Calculated properties

| compound | space group | system | method | remark | isotropic ¹⁷⁷Hf hyperfine coupling a [MHz] | axial ¹⁷⁷Hf hyperfine coupling b (A∥ = a + 2b) [MHz] |
|---|---|---|---|---|---|---|
| monoclinic hafnium oxide | P2<sub>1</sub>/c | Sc–Ta defect pair (Sc<sub>Hf</sub>–Ta<sub>Hf</sub>), charge -1, spin 1/2, about C1 symmetry, nucleus: Hf with 7 O at 2.01 to 2.27 Å, 4.01 Å from the atom with the most spin | r2SCAN on HSE06 geometries | hardly checked against measurements for such a metal; the isotropic part lacks core polarization | 5.20 | 0.32 |
| HZO | Pc | La–vacancy defect pair (La<sub>Hf</sub>–Vac<sub>O</sub>), polar orthorhombic phase, Hf and Zr in alternate (001) planes, charge +2, spin 1/2, on the O site with 2 Hf and 1 Zr at a mean 2.11 Å, about C1 symmetry, nucleus: Hf with 7 O at 2.09 to 2.20 Å, 2.14 Å from the atom with the most spin | r2SCAN on HSE06 geometries | the defect's images may have set the spin's place; the isotropic part lacks core polarization | -17.3 | -0.56 |